Calculated properties

2H-MoS₂, Au at an interstitial site (Auᵢ), atoms exchanged with reservoirs of the pure elements; rev-vdW-DF2 with HSE06 band edges (remark: a lower state may be missing; not checked against measurements); formation energy for E_F in the middle of the band gap: 2.64 eV; ground-state defect charge for E_F − E_V = E_g/2: 1 e
Mo(NH2)(HI)I2 adsorbed on Mo/N-terminated β-Mo2N(001); r2SCAN+rVV10//rev-vdW-DF2 (remark: the same calculation in rev-vdW-DF2 missed its lab check; close to its periodic image, so may depend on the cell's size; some starts fell apart, so it may be short-lived); formation energy w.r.t. Mo(s) + HI(g) + NH₃(g) + H₂(g): -5.54 eV
Ga1 In1 O4 Zn1 (space group P2/m, no. 10), Ga vacancy defect (VGa), ordered cation arrangement, net magnetization 0 μB (q = -1), 1 μB (q = -2), local-minimum rather than ground-state structure for q = -1; DFT (r2SCAN) (remark: one charge is never the lowest (negative U); the same atoms are lower as another defect; a lower electronic state was found; less sure for a partly filled level; this method missed its lab check); (-1/-2) double acceptor level above the valence band: 0.41 eV; (-1/-2) double acceptor level below the conduction band: 1.38 eV
amorphous SiO2 with 4.1 OH per nm², (1,3-cyclohexadiene)(p-cymene)ruthenium adsorbed on a full inhibitor layer of acetic acid (bound by AcOH + OH* → C2H3O2* + H2O; 3.4 per nm²), less one molecule per cell,, 1.45 nm² cell, gas at 10 Pa; transition-state theory on HSE06-D3(BJ)//r2SCAN+rVV10 (remark: not checked against measurements; one patch of a glass that a learned potential made; the slab has a lower form; with estimated vibrations); log10(θ) at adsorption-desorption equilibrium for the intact molecule, 250 °C, reactions ignored: -6.4
rutile TiO2 with 1 Zn for Ti and 2 Ta for Ti in 8 formula units, lowest arrangement found, stress-free, space group Imm2; HSE06 on r2SCAN+rVV10 geometries (remark: not checked against measurements); calculated VBM–CBM gap: 3.64 eV
zircon-type HfSiO₄, substitutional B on the Si site (BSi), charge state -1; DFT (r2SCAN); average Bader charge of 4 O atoms 1.5 Å from the defect center: -1.42 e; average Bader charge of 2 Hf atoms 2.8 Å from the defect center: 2.73 e; average Bader charge of 4 O atoms 3.3 Å from the defect center: -1.48 e; average Bader charge of 4 Hf atoms 3.5 Å from the defect center: 2.73 e; O Bader charge (one atom, 3.5 Å from the defect center): -1.48 e; Si Bader charge (one atom, 3.6 Å from the defect center): 3.19 e
diamond cubic Si (space group Fd3̄m, no. 227), pair made of C at an interstitial site and H at an interstitial site (Cᵢ–Hᵢ), μ_tot(q = 0) = 1 μB, μ_tot(q = -1) = 0 μB; DD-r2SCAN; (0/-1) acceptor level above the valence band: 1.08 eV; (0/-1) acceptor level below the conduction band: 0.07 eV
amorphous Ga2O3, O vacancy (charge +1; the missing O was bonded to 3 Ga; nearest metals Ga at 1.7 Å, Ga at 2.1 Å, Ga at 2.4 Å, Ga at 3.2 Å and Ga at 3.4 Å); LAK on r2SCAN geometries (remark: not checked against measurements; a learned potential made the glass; this form is never the stable one in HSE06); rms EPR linewidth ΔB_rms (whole pattern, In, Ga and H hyperfine structure): 151.5 mT; RMS field spread σ_B of the whole In, Ga and H EPR hyperfine pattern about its center of gravity (largest single-nucleus contribution excluded): 7.7 mT; spin-density participation ratio normalised to a cell of about 180 atoms: 0.022